DFT results

formula, symmetry, case, functional, remark, result
NiAsSe, Pmn2₁, -, optPBE-vdW, -, theoretical energy band gap 0.00 eV
NaLiSrSiO₄, I4̄, -, HSE06, -, theoretical energy band gap 6.36 eV
AgGa3As2Te2, P-4m2, -, MS2, doubtful: the gap is so narrow that the bands may be crossed or inverted, theoretical lowest direct band-gap energy E_dir 0.128 eV
K₂Mg₂AsP, P4mm, 1 + 1 superlattice, GW (G0W0@HSE06), -, theoretical energy band gap 2.67 eV
CoCuIn₃, P3m1, +2% biaxial strain in the (11-20) plane, v2-sregTM, -, D(E) averaged from about 0.2 eV below to about 0.2 eV above EF 0.398 states/eV per atom
Cs₂MgZnSTe₂, Cm, -, LDA, doubtful: it includes the strain energy of another functional's geometry, formation energy -1.01 eV/atom
CuIn₂, P4/nmm, -, r2SCAN, -, volume 20.5 Å³ per atom
magnesium hexafluorostannate, R3̄, -, HSE06, -, theoretical energy band gap 7.70 eV